Calculated properties

When the (11-20) facet of hexagonal CuKSe in P63/mmc, #194 (8.2 Å thick) is calculated with HSE, the specific surface energy is 0.33 J/m^2.
When Cd substituting for Sc (next to 2 In, 2 Mg and 8 Sc) in MgSc6In in P4/mmm (1 in 24) is calculated with HSE, the energy of substitution is -0.51 eV.